{"formula": "originally bare ZrN(100) in which 4.8 N per nm² were replaced by 2 O apiece", "case": "reaction N(surface) + O2(g) → 2 O(surface) + 1/2 N2(g), 0.84 nm^2 surface supercell", "xc": "r2SCAN+rVV10", "remark": "not checked against measurements; a rebuilt layer, which a real surface needn't reach", "coverage-averaged reaction energy, 0 → this coverage [eV]": -6.48}